First-principles data

We ran rev-vdW-DF2 on adsorbed BCl3 on the O-terminated TiN(111) surface, where O fully occupies the next N layer and every third O carries one H (adsorbed without dissociation, 1.08/nm²) (remark: an idealized termination) and found that its shortest B_ads–O_surf bond distance is 1.48 Å.